First-principles data

formula, symmetry, functional, calculated band gap [eV], experimental value
c-BN, -, HSE06 hybrid DFT, 5.78, "band gap = 6.4 eV (zincblende, 300 K)"
monoclinic NaH2P3O6F6, C2/c, r²SCAN+rVV10, 6.69, -